Simulation summary

## vanadium ditelluride (P6₃mc, #186), under biaxial strain of +0.75% in the (0001) plane
r²SCAN+rVV10 results
remark: doubtful
magnetization M: 0.44 Bohr magnetons per atom

## AlCrAc₂O₆ (P4/mmm, #123)
AM05 results
remark: not the ground state
magnetization M: 0.30 Bohr magnetons per atom

## Fe₄Sb₅O₁₃ (P1̄, #2)
r²SCAN results
remark: not the ground state
magnetization M: 0.86 Bohr magnetons per atom

## Ni₂Pt₂CoMn (P2, #3)
r²SCAN results
magnetization M: 0.00 Bohr magnetons per atom